Calculated properties

CaMn2O4 (Pbcm) / r2SCAN+U / Bader volume averaged over Ca sites: 10.8 Å^3 / Bader volume averaged over Mn sites: 8.3 Å^3 / Bader volume averaged over O sites: 12.3 Å^3
Mg₆In₅ (Cmmm) / r²SCAN / Bader volume averaged over Mg sites: 9.4 Å^3 / Bader volume averaged over In sites: 41.2 Å^3
Zn₂CoAsO₆ (C2/c) / r2SCAN+U / Bader volume averaged over Zn sites: 10.0 Å^3 / Bader volume averaged over Co sites: 7.3 Å^3 / Bader volume averaged over As sites: 6.0 Å^3 / Bader volume averaged over O sites: 11.3 Å^3
Ba₃Ti₄Nb₄O₂₁ (C2/c) / r²SCAN / Bader volume averaged over Ba sites: 23.4 Å^3 / Bader volume averaged over Ti sites: 6.9 Å^3 / Bader volume averaged over Nb sites: 9.0 Å^3 / Bader volume averaged over O sites: 13.5 Å^3
Cs2Ni2PdS4 (Fmmm) / r2SCAN+rVV10 / Bader volume averaged over Cs sites: 34.6 Å^3 / Bader volume averaged over Ni sites: 13.4 Å^3 / Bader volume averaged over Pd sites: 19.1 Å^3 / Bader volume averaged over S sites: 25.7 Å^3
LaPd2Bi (Pmmn) / r²SCAN / Bader volume averaged over La sites: 21.8 Å^3 / Bader volume averaged over Pd sites: 21.2 Å^3 / Bader volume averaged over Bi sites: 27.9 Å^3
Rh₅Zn (Cmmm) / r²SCAN / Bader volume averaged over Rh sites: 14.4 Å^3 / Bader volume averaged over Zn sites: 10.3 Å^3
NiCd (Fd3̄m) / r²SCAN / Bader volume averaged over Ni sites: 12.3 Å^3 / Bader volume averaged over Cd sites: 18.2 Å^3
Mg₃TiPt₁₂ (P4/mmm) / r²SCAN / Bader volume averaged over Mg sites: 4.9 Å^3 / Bader volume averaged over Ti sites: 8.6 Å^3 / Bader volume averaged over Pt sites: 18.2 Å^3
LaCuS₂ (Pnma) / r²SCAN / Bader volume averaged over La sites: 21.4 Å^3 / Bader volume averaged over Cu sites: 13.9 Å^3 / Bader volume averaged over S sites: 29.1 Å^3
PuHgInSb (Pmmm) / r2SCAN+rVV10 / Bader volume averaged over Pu sites: 22.0 Å^3 / Bader volume averaged over Hg sites: 25.6 Å^3 / Bader volume averaged over In sites: 23.0 Å^3 / Bader volume averaged over Sb sites: 28.7 Å^3
TlIn₂CrCl₆ (P2₁/c) / r2SCAN+U+rVV10 / Bader volume averaged over Tl sites: 31.6 Å^3 / Bader volume averaged over In sites: 28.2 Å^3 / Bader volume averaged over Cr sites: 9.2 Å^3 / Bader volume averaged over Cl sites: 28.3 Å^3
Mg₂ZrZn₃ (P4/mmm) / r²SCAN / Bader volume averaged over Mg sites: 6.3 Å^3 / Bader volume averaged over Zr sites: 17.2 Å^3 / Bader volume averaged over Zn sites: 25.1 Å^3
CaMo2O2(PO4)2 (C2/c) / r2SCAN+U / Bader volume averaged over Ca sites: 12.6 Å^3 / Bader volume averaged over Mo sites: 11.2 Å^3 / Bader volume averaged over P sites: 2.7 Å^3 / Bader volume averaged over O sites: 13.9 Å^3
Ba₃NbP₃O (Pnma) / r2SCAN+rVV10 / Bader volume averaged over Ba sites: 28.9 Å^3 / Bader volume averaged over Nb sites: 16.1 Å^3 / Bader volume averaged over P sites: 40.3 Å^3 / Bader volume averaged over O sites: 16.5 Å^3
Li4Ni3Co3Sn2O16 (Cm) / r2SCAN+U / Bader volume averaged over Li sites: 2.8 Å^3 / Bader volume averaged over Ni sites: 7.3 Å^3 / Bader volume averaged over Co sites: 7.1 Å^3 / Bader volume averaged over Sn sites: 10.1 Å^3 / Bader volume averaged over O sites: 12.1 Å^3
SrTe₂F₁₁ (Ibam) / r²SCAN / Bader volume averaged over Sr sites: 16.8 Å^3 / Bader volume averaged over Te sites: 12.4 Å^3 / Bader volume averaged over F sites: 16.0 Å^3
Sr₄LaAg₅ (P4/mmm) / r²SCAN / Bader volume averaged over Sr sites: 21.5 Å^3 / Bader volume averaged over La sites: 24.8 Å^3 / Bader volume averaged over Ag sites: 36.3 Å^3
C13H13NO4 (P-1) / r2SCAN+rVV10 / Bader volume averaged over C sites: 9.4 Å^3 / Bader volume averaged over H sites: 5.1 Å^3 / Bader volume averaged over O sites: 16.5 Å^3 / Bader volume averaged over N sites: 13.0 Å^3
Tl₃VBr₆ (P2₁/c) / r2SCAN+U+rVV10 / Bader volume averaged over Tl sites: 31.0 Å^3 / Bader volume averaged over V sites: 10.4 Å^3 / Bader volume averaged over Br sites: 35.6 Å^3
NiPd₃Se₈ (C2/m) / r2SCAN+rVV10 / Bader volume averaged over Ni sites: 10.7 Å^3 / Bader volume averaged over Pd sites: 15.8 Å^3 / Bader volume averaged over Se sites: 21.9 Å^3
La2BC2 (I4/mmm) / r²SCAN / Bader volume averaged over La sites: 21.3 Å^3 / Bader volume averaged over B sites: 6.3 Å^3 / Bader volume averaged over C sites: 18.9 Å^3
V₇Ge (I4/mmm) / r²SCAN / Bader volume averaged over V sites: 12.7 Å^3 / Bader volume averaged over Ge sites: 19.1 Å^3
K₂(PF₆)F₂ (C2/m) / r²SCAN / Bader volume averaged over K sites: 19.4 Å^3 / Bader volume averaged over P sites: 2.1 Å^3 / Bader volume averaged over F sites: 15.7 Å^3
Ti₈PtSn₂ (C2/m) / r²SCAN / Bader volume averaged over Ti sites: 14.1 Å^3 / Bader volume averaged over Pt sites: 26.7 Å^3 / Bader volume averaged over Sn sites: 27.2 Å^3
Sc₂Ru₅GaB₂ (P4/mbm) / r²SCAN / Bader volume averaged over Sc sites: 9.7 Å^3 / Bader volume averaged over Ru sites: 16.7 Å^3 / Bader volume averaged over Ga sites: 12.3 Å^3 / Bader volume averaged over B sites: 7.8 Å^3
Hf₄Zn₃Ga (Pmm2) / r²SCAN / Bader volume averaged over Hf sites: 17.2 Å^3 / Bader volume averaged over Zn sites: 18.7 Å^3 / Bader volume averaged over Ga sites: 20.3 Å^3
Ta₂Co₂Zn (P4/mbm) / r²SCAN / Bader volume averaged over Ta sites: 14.2 Å^3 / Bader volume averaged over Co sites: 14.1 Å^3 / Bader volume averaged over Zn sites: 14.5 Å^3
YScNi10 (Pmmm) / r²SCAN / Bader volume averaged over Y sites: 14.0 Å^3 / Bader volume averaged over Sc sites: 10.8 Å^3 / Bader volume averaged over Ni sites: 13.0 Å^3
Chevrel phase CaMo₆S₈ / r²SCAN / Bader volume averaged over Ca sites: 14.2 Å^3 / Bader volume averaged over Mo sites: 13.2 Å^3 / Bader volume averaged over S sites: 23.4 Å^3
LaRh₂SnP (P4/nmm) / r²SCAN / Bader volume averaged over La sites: 20.3 Å^3 / Bader volume averaged over Rh sites: 18.9 Å^3 / Bader volume averaged over Sn sites: 20.4 Å^3 / Bader volume averaged over P sites: 16.1 Å^3
TaVMo₂ (P4/mmm) / r²SCAN / Bader volume averaged over Ta sites: 15.2 Å^3 / Bader volume averaged over V sites: 11.1 Å^3 / Bader volume averaged over Mo sites: 17.9 Å^3